Simulation summary

Within DFT-PBE, hexagonal La4Bi2O3 [P-6m2] (remark: doubtful) is found to have an electronic density of states near the Fermi level (within about 0.2 eV) of 0.118 states/eV per atom. orthorhombic NbZrV2Si4 [Pmm2] (at 4 gigapascals) was studied in DFT-r2SCAN, where its electronic density of states near the Fermi level (within about 0.2 eV) equals 0.609 states/eV per atom. Sr2ZrSnO6 [I4/m] was studied in vdW-DF-cx (remark: doubtful), where its hole effective mass mh* harmonically averaged over directions equals 2.342 m_e. Within DFT-PBEsol, MoPt [P-3m1] (on the lattice of MoRu) is found to have an electronic density of states near the Fermi level (within about 0.2 eV) of 1.111 states/eV per atom. Within MACE-MPA-0 (machine-learned potential), tetragonal ZrNbCN [P4mm] (-3% uniaxial strain parallel to [001]) is found to have a cell volume per atom of 11.7 Å3/atom. tetragonal CaSnGe2 [P4/mmm] was studied in DFT-r2SCAN, where its cell volume per atom equals 22.3 Å3/atom. orthorhombic SnHfO4 [Pnc2] (in the unit cell of SnGeO4) was studied in HSE06@PBE, where its calculated Eg (direct) equals 5.587 eV. cubic barium metatitanate [Pm-3m] was studied in WC, where its calculated Eg (direct) equals 1.877 eV. As measured, it has a band gap of 3.41 eV (thermal gap from high-temperature equilibrium conductivity (above 600 C), conductivity minimum vs PO2).